DFT results

- SrPt4P6 (No. 15): PET-OMat-S (machine-learned potential) formation energy -0.8 eV/atom